DFT results

crystal  space group  system  functional  remark  result
Ca6O5F  C2/m  (010) surface plane, 10.1 Å thick layer  AM05  -  DOS near EF (about ±0.2 eV) 0.187 states/eV per atom
CoNi4  I4/m  (001) surface plane, 5.2 Å thick layer  HSE  doubtful: the cells may be in different spin or electronic states, so their differences needn't come from the stated change  DOS near EF (about ±0.2 eV) 0.236 states/eV per atom; spin polarization near the Fermi level -22.40 %; largest local spin magnetic moment μ_spin 1.896 μ_B
Ti3WIr2  P4/mmm  -  r2SCAN+rVV10  -  DOS near EF (about ±0.2 eV) 0.611 states/eV per atom
La2Co2Ge2N  C2/m  (010) surface plane, 3.9 Å thick layer  vdW-DF3-opt2  -  DOS near EF (about ±0.2 eV) 0.775 states/eV per atom
ordered Ba0.75Ca0.25  P4/mmm  (110) surface plane, 6.8 Å thick layer  optB88-vdW  -  DOS near EF (about ±0.2 eV) 1.495 states/eV per atom
Hf5C4N  C2/m  (100) surface, 18.7 Å film  HISS  -  DOS near EF (about ±0.2 eV) 0.182 states/eV per atom
AuBi  Fddd  -  GGA-PBEsol  doubtful  DOS near EF (about ±0.2 eV) 0.420 states/eV per atom
CaMg3  P6_3/mmc  (10-11) surface plane, 3.9 Å thick layer  MS-PBEl  doubtful  DOS near EF (about ±0.2 eV) 0.656 states/eV per atom
Ta2Mo3  P4/mmm  -  LDA  -  DOS near EF (about ±0.2 eV) 0.552 states/eV per atom
Nb8Fe  Fmmm  (010) surface, 19.4 Å film  GGA-PBEsol  -  DOS near EF (about ±0.2 eV) 0.973 states/eV per atom
Ta4W5  P-3m1  (10-10) surface plane, 11.7 Å thick layer  r²SCAN  -  DOS near EF (about ±0.2 eV) 0.791 states/eV per atom
Sn4S5  I4/m  (001) surface plane, 11.1 Å thick layer  r²SCAN  -  DOS near EF (about ±0.2 eV) 0.443 states/eV per atom
BaMg2AgSi  I4mm  (100) surface plane, 4.5 Å thick layer  r2SCAN+SOC  -  DOS near EF (about ±0.2 eV) 0.471 states/eV per atom
TaNb6Ru7  C2/m  (110) surface plane, 8.5 Å thick layer  GGA-PBEsol  -  DOS near EF (about ±0.2 eV) 0.818 states/eV per atom
SrAgCu  -  (11-20) film, about 11 Å thick, with Au for the outermost Ag  HSE  doubtful  DOS near EF (about ±0.2 eV) 0.340 states/eV per atom
ZrNbCGe  P-3m1  -  HSE  -  DOS near EF (about ±0.2 eV) 0.300 states/eV per atom